| crystal | functional | remark | adsorption energy relative to the free atom (negative = bound) [eV] |
|---|---|---|---|
| isolated Co adatom on one Pd layer pseudomorphic with Mo(110) | RPBE | the same calculation in r2SCAN+rVV10 missed its lab check on metal adatoms; the added element's arrangement is assumed | -2.463 |
| isolated Ru adatom on strained Cu(110) (in-plane ε_xx = ε_yy = −3%) | PBEsol | the same calculation in r2SCAN+rVV10 missed its lab check on metal adatoms; the adatom is metastable, as it's lower once it enters or rearranges the surface | -5.157 |
| Cu/Ru(0001) (single Cu adatom, 0.25 ML N) | RPBE | the same calculation in r2SCAN+rVV10 missed its lab check on metal adatoms; the added element's arrangement is assumed | -2.394 |